First-principles data

1. clean NiSi(010) (Pnma setting, b the shortest axis), O atom (in O3Ru; bonded to Ru, and to Si and Ni of the surface) of reacted RuO4 (split into O3Ru (on Ni and Si) and O (on Si)), at a coverage of 0.89/nm²: r²SCAN+rVV10 (remark: the thin slab distorts; the surface is metastable, as it has a lower form; other products may be lower) O–Ru bond length 2.08 Å, interatomic distance of the O-Si bond (adsorbate to substrate) 1.65 Å, interatomic distance of the O-Ni bond (adsorbate to substrate) 1.98 Å, vertical position with respect to the top non-H surface atom prior to adsorption 1.0 Å
2. interstitial H near the interface of amorphous HfO2 on amorphous InGaZn4O7, 1.1 Å into the amorphous InGaZn4O7 from interface 1, bonded to 1 O at charge +1, bonded to 1 Hf + 1 Zn at charge -1: HSE06 (remark: one site in one model) total spin magnetic moment (q = +1) 0.00 μ_B, nearest-neighbour distance of the H atom (H–O), q = +1 0.968 Å, IAO atomic charge of H for the defect in charge state +1 0.34 e
3. Al2O3 with an amorphous structure, one Ar atom, at the bottleneck in one periodic cell, closest contact 2.37 Å between Ar of the gas and Al of the glass, opening centred 2.03 Å from the nearest atom of the undisturbed structure: r²SCAN+rVV10 (remark: a learned potential made the glass; bonds of the glass change; the gas only turns or shifts at the saddle) length of the jump through the saddle point 0.5 Å, max. net displacement of a matrix atom in the diffusion jump 0.9 Å, single-hop migration barrier from the shallower site (coarser settings) 0.00 eV, single-jump Ea from the more stable side (coarser settings) 0.64 eV
4. chlorine–tellurium neutral-atom pair in isolation, sign convention: + for a positive Te end, state: lowest found: scalar-relativistic r²SCAN electric dipole moment at an internuclear distance of 0.6 Å -0.68 D, electric dipole moment at an internuclear distance of 0.7 Å -0.30 D, electric dipole moment at an internuclear distance of 0.8 Å 0.51 D, electric dipole moment at an internuclear distance of 0.9 Å -1.05 D, electric dipole moment at an internuclear distance of 1 Å -1.66 D, electric dipole moment at an internuclear distance of 1.1 Å -2.19 D